Computed values

When Ti2Pt2PbSi (P-4m2, no. 115) is calculated with DFT (PBEsol) (remark: doubtful), the average ε_∞ is 21.07 and the long-wavelength refractive index n_∞ averaged over polarisation directions is 4.590.
When Sr2MgSbAs (Cmc21, no. 36) is calculated with r2SCAN meta-GGA, the average ε_∞ is 7.967 and the long-wavelength refractive index n_∞ averaged over polarisation directions is 2.822.
When KLi2SbSe2S2 (Fmm2, no. 42) is calculated with DFT-LDA, the average ε_∞ is 5.043 and the long-wavelength refractive index n_∞ averaged over polarisation directions is 2.246.
When KRb2Sc3Te6 (Cm, no. 8) is calculated with DFT (PBEsol) (remark: doubtful), the average ε_∞ is 8.425 and the long-wavelength refractive index n_∞ averaged over polarisation directions is 2.902.
We ran r2SCAN+D3(BJ) on SrSc2O4 (Fd-3m, no. 227) and found that its average ε_∞ is 3.832, its long-wavelength refractive index n_∞ averaged over polarisation directions is 1.958 and its optical birefringence (extraordinary minus ordinary) is 0.000.
We ran DFT (PBEsol) on Ru3As7P5 (P1, no. 1) (+3% strain applied along the [010] axis) (remark: doubtful) and found that its average ε_∞ is 21.33 and its long-wavelength refractive index n_∞ averaged over polarisation directions is 4.619.
When BaPbNb2N2O4 (I4mm, no. 107) is calculated with r2SCAN meta-GGA, the average ε_∞ is 6.072 and the long-wavelength refractive index n_∞ averaged over polarisation directions is 2.464.
We ran r2SCAN meta-GGA on Mg2Zn2Se3S (C2, no. 5) and found that its average ε_∞ is 5.019 and its long-wavelength refractive index n_∞ averaged over polarisation directions is 2.240.
We ran r2SCAN+D3(BJ)-ATM on LaAu2InO4 (P-3m1) (remark: doubtful) and found that its average ε_∞ is 5.374 and its long-wavelength refractive index n_∞ averaged over polarisation directions is 2.318.
When Ba2La2O2Se2S (C2/m) is calculated with r2SCAN+D3(BJ)-ATM, the average ε_∞ is 4.873 and the long-wavelength refractive index n_∞ averaged over polarisation directions is 2.208.
When Bi2S2Se (Immm, no. 71) is calculated with DFT (PBEsol) (remark: doubtful), the average ε_∞ is 17.29 and the long-wavelength refractive index n_∞ averaged over polarisation directions is 4.159.
We ran DFT (PBEsol) on SrGeF6 (Fm-3m, no. 225) and found that its average ε_∞ is 1.876, its long-wavelength refractive index n_∞ averaged over polarisation directions is 1.370, its optical birefringence (extraordinary minus ordinary) is 0.000 and its lowest zone-center optical phonon frequency (negative if imaginary) is -26.20 cm-1.
We ran r2SCAN meta-GGA on NaSr2InI4Br2 (P1, no. 1) and found that its average ε_∞ is 3.399 and its long-wavelength refractive index n_∞ averaged over polarisation directions is 1.844.
When CsRb2Br3F6 (C2/m, no. 12) is calculated with DFT (PBEsol), the average ε_∞ is 2.187 and the long-wavelength refractive index n_∞ averaged over polarisation directions is 1.479.
When NaTlSeTe (I212121, no. 24) (at the lattice parameters of NaInSeTe) is calculated with r2SCAN meta-GGA (remark: doubtful), the average ε_∞ is 6.824 and the long-wavelength refractive index n_∞ averaged over polarisation directions is 2.612.
When CuInSe2 (I-42m, no. 121) is calculated with DFT (PBEsol), the average ε_∞ is 7.928 and the long-wavelength refractive index n_∞ averaged over polarisation directions is 2.816. Experiment gives CuInSe2 (I-42d) an electronic permittivity of 8.1 (high frequency). Experiment gives CuInSe2 (chalcopyrite, I-42d) a refractive index of 2.7.